Calculated properties

compound; space group; system; method; remark; result
non-crystalline In-Zn oxide of metal composition In:Zn = 2:1; -; "O atom (bonded to 3 In and 1 Zn; 3.29 Å from the defect) at an O vacancy holding one H (charge +1; as H on metal; the missing O was bonded to 4 In; nearest metals In at 1.9 Å, In at 2.4 Å, In at 2.4 Å, In at 2.8 Å and Zn at 3.5 Å)"; LAK on r²SCAN geometries; "such values missed their lab check; a learned potential made the glass"; quadrupole coupling C_Q of ¹⁷O 1.60 MHz
HZO; Pc; vacancy-lanthanum pair (V_O–La_Hf), polar orthorhombic phase, Hf and Zr in alternate (001) planes, charge -2, spin 1/2, on the O site with 2 Hf and 1 Zr at a mean 2.11 Å, about C1 symmetry, nucleus: O with 2 Zr at 2.04 to 2.12 Å and 1 Hf at 2.07 Å, 6.22 Å from the atom with the most spin; DD-PBE0 on HSE06 geometries; -; "isotropic ¹⁷O hyperfine coupling a -6.72 MHz; axial ¹⁷O hyperfine coupling b (A∥ = a + 2b) -2.88 MHz; quadrupole coupling eQVzz/h of ¹⁷O 1.23 MHz; net spin on the atom (in its Voronoi cell) 0.037 electrons"
calcium and tin co-doped AlN, rocksalt phase, at 12.5% and 12.5% of the cation sites, respectively; -; stress-free, Al36Ca6Sn6N48 SQS supercell, one configuration; LDA; the same calculation in r2SCAN+rVV10 missed its lab check; energy relative to the wurtzite phase 248.6 meV per formula unit
tetragonal dititanium nitride; P42/mnm; vanadium at an interstitial site; PBEsol on r²SCAN geometries; not checked against measurements; solution energy (against bulk V) 4.51 eV
alpha-Al2O3; R-3c; Bi on Al's site, charge +2, no free-carrier scattering, averaged over directions; PBEsol (partly with r²SCAN force constants) + T-matrix and Boltzmann transport; "the same calculation in r2SCAN missed its lab check on dopants that give free carriers; the defect's scattering is probably a little low; may not be converged in the phonon mesh"; "threshold defect concentration (lowering the lattice thermal conductivity at 300 K by 10%) 1.2e+19 cm⁻³; threshold defect concentration (lowering the lattice thermal conductivity at 300 K by 50%) 2.1e+20 cm⁻³"
Mo on Al's site near the interface of amorphous Al2O3 on monolayer MoS2; -; 2.0 Å into the amorphous Al2O3 from interface 1, at a site bonded to 4 O; HSE06+D3(BJ); "one site in one model; this method missed its lab check"; isotropic Mo-95 hyperfine coupling of the atom with the most spin (charge state +1) 79.7 MHz
non-crystalline In-Zn oxide of metal composition In:Zn = 1:5; -; Zn atom (bonded to 4 O at 1.94 to 2.08 Å), quenched sample no. 3, free of defects; r²SCAN with semicore states; "such values missed their lab check; a learned potential made the glass"; quadrupole coupling C_Q of ⁶⁷Zn 23.6 MHz
hydroxylated wurtzite ZnO(10-10) with 3.0 singly coordinated (terminal) OH, 3.0 bridging OH and 3.0 H2O per nm²; -; reaction O-H* + InMe3 → O-InMe2* + CH4 (first ligand exchange), lateral cell area of 1.34 nm²; rev-vdW-DF2//r²SCAN+rVV10; "not checked against measurements; other bonds change too"; adsorption energy before reaction (negative if bound) -0.80 eV